tetragonal CsRb₂IrO₄ (space group No. 119) was studied in GW (G0W0 from r²SCAN), where its calculated highest occupied to lowest unoccupied eigenvalue gap equals 2.173 eV. A substitutional Ti impurity at the La site in rhombohedral NaLa₂FeO₆ (space group No. 148) (1 in 6) was studied in DD-r²SCANH, where its calculated highest occupied to lowest unoccupied eigenvalue gap equals 1.741 eV, its total magnetic moment per cell equals 8 μ_B and its highest spin magnetic moment among all atomic sites equals 2.713 μ_B. A neutral Ga vacancy (site 1 of 3) in trigonal Ga₃Al₃P₅Sb (space group No. 156) (36-atom cell) was studied in HSE06, where its calculated highest occupied to lowest unoccupied eigenvalue gap equals 0.000 eV. A substitutional W impurity at the Sn site in tetragonal Sn₂TiO₄ (space group No. 135) (1 in 8) was studied in PBEsol+U (remark: doubtful: the moment doesn't fit the electron count, so bands are partly filled on this k-mesh), where its calculated highest occupied to lowest unoccupied eigenvalue gap equals 0.000 eV. Within r2SCAN, Y7AuO12 (space group C2/c) (far pair) is found to have a calculated highest occupied to lowest unoccupied eigenvalue gap of 0.679 eV. Within LDA, ε-indium monoselenide is found to have a calculated highest occupied to lowest unoccupied eigenvalue gap of 0.161 eV. wurtzite-stannite Ag₂HgSnSe₄ was studied in BEEF-vdW, where its calculated highest occupied to lowest unoccupied eigenvalue gap equals 0.000 eV. Within PBEsol, a neutral Sb-on-Ga antisite defect (site 4 of 6) in monoclinic Ga₆P₄AsSb (space group No. 6) (24-atom cell) is found to have a calculated highest occupied to lowest unoccupied eigenvalue gap of 0.000 eV. rhombohedral Sc₂VAlO₆ (space group No. 146) was studied in HSE06, where its calculated highest occupied to lowest unoccupied eigenvalue gap equals 3.040 eV and its highest spin magnetic moment among all atomic sites equals 1.624 μ_B. SrAuAs (space group P63/mmc) was studied in HISS, where its calculated highest occupied to lowest unoccupied eigenvalue gap equals 0.035 eV. Sb substituting for Te (site 2 of 2) in Cd7S2Se3Te2 (space group Cm) (1 in 6) was studied in PBEsol, where its calculated highest occupied to lowest unoccupied eigenvalue gap equals 0.000 eV. A neutral Ba vacancy in Ba2Ag2AsSb (space group P-6m2) (24-atom cell) was studied in PBEsol, where its calculated highest occupied to lowest unoccupied eigenvalue gap equals 0.000 eV. A substitutional Si impurity at the Sb site (site 3 of 3) in monoclinic BiSb₃Se₆ (space group No. 8) (1 in 9) was studied in r²SCAN+rVV10, where its calculated highest occupied to lowest unoccupied eigenvalue gap equals 0.146 eV. Within r2SCAN, a neutral Sc-on-Bi antisite (site 2 of 2) in NaScBi2O6 (space group R3) (30-atom cell) is found to have a calculated highest occupied to lowest unoccupied eigenvalue gap of 1.335 eV. Hg substituting for Na in juangodoyite Na2CuC2O6 (space group P21/c) (1 in 8) was studied in DSH, where its calculated highest occupied to lowest unoccupied eigenvalue gap equals 2.648 eV, its total magnetic moment per cell equals 3 μ_B and its highest spin magnetic moment among all atomic sites equals 0.879 μ_B. Within GW (G0W0 from r²SCAN), a neutral Ge vacancy (site 1 of 2) in YGe2TaO8 (space group I-4m2) (36-atom cell) is found to have a calculated highest occupied to lowest unoccupied eigenvalue gap of 2.337 eV. Ti substituting for In in Cu2TlInS4 (space group I-4) (1 in 4) was studied in LDA, where its calculated highest occupied to lowest unoccupied eigenvalue gap equals 0.000 eV. Within r²SCAN+D3(BJ), a substitutional Ga impurity at the Ge site in monoclinic potassium germanium chloride (space group No. 11) (1 in 6) is found to have a calculated highest occupied to lowest unoccupied eigenvalue gap of 1.478 eV. Ga substituting for Si in Cs2SiH6 (space group Fm-3m) (1 in 8) was studied in r2SCAN, where its calculated highest occupied to lowest unoccupied eigenvalue gap equals 0.000 eV. A substitutional Ni impurity at the Ge site in orthorhombic Cd₂GeAs₄ (space group No. 62) (1 in 4) was studied in HSE06 (remark: doubtful), where its calculated highest occupied to lowest unoccupied eigenvalue gap equals 0.000 eV. Within AM05, V substituting for Al (4-fold site) in rhombohedral Al4C3 (space group R-3m) (1 in 36) is found to have a calculated highest occupied to lowest unoccupied eigenvalue gap of 0.000 eV. A substitutional Ga impurity at the Si site (site 5 of 5) in triclinic CaSi₂O₅ (1 in 8) was studied in DD-r²SCANH, where its calculated highest occupied to lowest unoccupied eigenvalue gap equals 4.098 eV, its total magnetic moment per cell equals 1 μ_B and its highest spin magnetic moment among all atomic sites equals 0.700 μ_B. In substituting for Ga (site 3 of 3) in Ga3AlAs2Sb2 (space group Pm) (1 in 12) was studied in r²SCAN+SOC, where its calculated highest occupied to lowest unoccupied eigenvalue gap equals 0.018 eV. Within PBEsol, a neutral Se vacancy (site 2 of 2) in trigonal Hf₅S₈Se₂ (space group No. 156) (45-atom cell) (remark: doubtful: the moment doesn't fit the electron count, so bands are partly filled on this k-mesh) is found to have a calculated highest occupied to lowest unoccupied eigenvalue gap of 0.000 eV. Within r²SCANh, triclinic SbBrCl₃ (space group No. 1) is found to have a calculated highest occupied to lowest unoccupied eigenvalue gap of 2.323 eV. Within DD-r²SCANH, a substitutional Sn impurity at the As site in tetragonal K₂CaMgAs₂ (space group No. 115) (1 in 8) is found to have a calculated highest occupied to lowest unoccupied eigenvalue gap of 1.274 eV, a total magnetic moment per cell of 1 μ_B and a highest spin magnetic moment among all atomic sites of 0.388 μ_B. Within HSE06, Ge substituting for Sn in HgSnAs2 (space group I-42d) (1 in 8) is found to have a calculated highest occupied to lowest unoccupied eigenvalue gap of 0.023 eV. A neutral Ga vacancy (next to 2 P and 2 Sb) in orthorhombic Ga₂Al₂P₃Sb (space group No. 38) (32-atom cell) was studied in HSE06, where its calculated highest occupied to lowest unoccupied eigenvalue gap equals 0.000 eV. Within SOGGA, orthorhombic NaCuZrTe₃ (space group No. 62) is found to have a calculated highest occupied to lowest unoccupied eigenvalue gap of 0.000 eV. Within HSE06, a substitutional Ga impurity at the Cu site in tetragonal Cu₂ZnGeTe₄ (space group No. 121) (1 in 8) is found to have a calculated highest occupied to lowest unoccupied eigenvalue gap of 0.000 eV. A neutral Te-on-Se antisite defect in a sheet of ZrTiSe₂Te₂ (36-atom cell) was studied in HSE12, where its calculated highest occupied to lowest unoccupied eigenvalue gap equals 0.055 eV. A substitutional Ta impurity at the Ag site (site 2 of 2) in orthorhombic silver thioarsenate (space group No. 31) (1 in 12) was studied in HISS, where its calculated highest occupied to lowest unoccupied eigenvalue gap equals 0.919 eV.